Simulation summary

Calculations on Rb3Tl2AgO2S (P-4m2) with HSE06 (remark: doubtful: it includes the strain energy of another functional's geometry) yield an E_f of -0.65 eV atom⁻¹.

With HSE06, we obtain for a sheet of Ge4SSe3 (P21/m) (1 layer) (remark: doubtful: it includes the strain energy of another functional's geometry) an E_f of -0.15 eV atom⁻¹.

Calculations on Pd5AuIn6 (P2/m) with GGA-PBEsol yield an E_f of -0.46 eV atom⁻¹.

Calculations on VIrCuGa (F-43m) with BEEF-vdW (remark: doubtful: it includes the strain energy of another functional's geometry) yield an E_f of -0.25 eV atom⁻¹.

Calculations on Ni3B (Cmcm) with LDA (remark: doubtful: it includes the strain energy of another functional's geometry) yield an E_f of -0.27 eV atom⁻¹. Measurements on Ni3B (orthorhombic, Pnma) find a formation enthalpy of -88.9 kJ/mol (298 K).

Calculations on HfPdNiAl (P-6m2) with LDA (remark: doubtful: it includes the strain energy of another functional's geometry) yield an E_f of -0.74 eV atom⁻¹.

With PET-OMAD-S (machine-learned potential), we obtain for Cs3Rb2AuBiSb (R3m) an E_f of -0.45 eV atom⁻¹.

Calculations on ZrSe2I2 (C2/m) with r2SCAN+SOC (remark: doubtful: it includes the strain energy of another functional's geometry) yield an E_f of -1.13 eV atom⁻¹.

With SevenNet-0 (machine-learned potential), we obtain for Mg12Zn2In3Ga (P-6) an E_f of -0.09 eV atom⁻¹.

With GGA-PBEsol, we obtain for Ta2NbRu3 (P4/mmm) an E_f of -0.27 eV atom⁻¹.

With MACE-MPA-0 (machine-learned potential), we obtain for NaBTiO4 (I-4) an E_f of -2.74 eV atom⁻¹.

With r²SCAN, we obtain for Pt5Zn4Ga (P4/mmm) an E_f of -0.62 eV atom⁻¹.

Calculations on VTeSe4 (P-1) with OFR2 (remark: doubtful: it includes the strain energy of another functional's geometry) yield an E_f of -0.34 eV atom⁻¹.

Calculations on Ti2Nb2CN3 (P4mm) with PET-OMat-S (machine-learned potential) yield an E_f of -1.22 eV atom⁻¹.

Calculations on Ag5Au3 (Pmm2) with MACE-MPA-0 (machine-learned potential) yield an E_f of -0.03 eV atom⁻¹.

With MS-B86bl, we obtain for ZrNb3CN3 (P3m1) (remark: doubtful: it includes the strain energy of another functional's geometry) an E_f of -1.04 eV atom⁻¹.

With GGA-PBEsol, we obtain for HfVGa (P4/nmm) an E_f of -0.38 eV atom⁻¹.

With r²SCAN, we obtain for Cd2ZnHg5S2Te6 (Cm) an E_f of -0.34 eV atom⁻¹.

Calculations on LaTaGe (P4/nmm) with GGA-PBEsol yield an E_f of -0.54 eV atom⁻¹.

With rVV10, we obtain for HfTe3 (P21/m) an E_f of -0.56 eV atom⁻¹.

With SevenNet-0 (machine-learned potential), we obtain for SnGe5 (P21/m) an E_f of 0.03 eV atom⁻¹.

With r²SCAN, we obtain for SrCaCr2O8 (I-4m2) an E_f of -2.53 eV atom⁻¹.

Calculations on a free-standing 2D crystal of ordered GaTe0.5Se0.5 (Pnma) (1L) with r2SCAN+rVV10 (remark: doubtful: it includes the strain energy of another functional's geometry) yield an E_f of -0.48 eV atom⁻¹.

With PET-OMat-S (machine-learned potential), we obtain for MoNi2Si3 (R3m) an E_f of -0.21 eV atom⁻¹.

With GGA-PBEsol, we obtain for Sc6Bi3TeS2 (C2/m) an E_f of -1.18 eV atom⁻¹.

Calculations on ScNi2Ag (P4/mmm) with r²SCAN yield an E_f of -0.24 eV atom⁻¹.

With PET-OMat-S (machine-learned potential), we obtain for Cr4N (Fdd2) an E_f of -0.17 eV atom⁻¹.

With PET-OMat-S (machine-learned potential), we obtain for SrCuBi (P4/nmm) an E_f of -0.45 eV atom⁻¹.

Calculations on HfTa2WC4 (Cm) with r2SCAN+SOC (remark: doubtful: it includes the strain energy of another functional's geometry) yield an E_f of -0.63 eV atom⁻¹.

With PET-OMat-S (machine-learned potential), we obtain for VSn2TaTe2Se6 (Pm) (remark: doubtful: it includes the strain energy of another functional's geometry) an E_f of -0.42 eV atom⁻¹.

Calculations on Fe2Co3Pt2 (C2/m) with AM05 (remark: doubtful: it includes the strain energy of another functional's geometry) yield an E_f of -0.05 eV atom⁻¹.

Calculations on Cs2SrSe2O8 (R-3m) with HSE06 yield an E_f of -1.59 eV atom⁻¹.